Calculated properties

We ran DFT (PBEsol) on Ga substituting for Ge in Mg2SnGeO6 (space group R3) (1 in 4) and found that its lattice parameter along the a axis is 5.140 Å, its c lattice constant is 13.89 Å, its average distance from the impurity site to the 6 nearest atoms is 2.010 Å and its relative change in mean atomic volume is 0.649 %. When orthorhombic ZrPtSi2 (space group Pmn21, #31) is calculated with MACE-MPA-0 (machine-learned potential), the bulk modulus is 151 GPa.